First-principles data

compound	case	theory	remark	ΔE$_{B}$(Ga 1s, initial state) with respect to the pristine-film Ga average [eV]	Ga 1s binding energy shift in the initial-state approximation, relative to the same atom without the defect [eV]
amorphous InGaZnO4	Ga atom (bonded to 4 O; 3.34 Å from the defect) at interstitial H (charge -1; as H on metal; nearest metals In at 1.9 Å, In at 2.0 Å, Ga at 3.2 Å, Ga at 3.3 Å and Ga at 3.4 Å)	r²SCAN	not checked against measurements; a learned potential made the glass; usually not the lowest form at this charge; includes a lasting rearrangement of the glass; without the cell's charged background, about 0.2 eV higher per unit of positive charge; with the core hole its sign may differ	-0.27	-0.15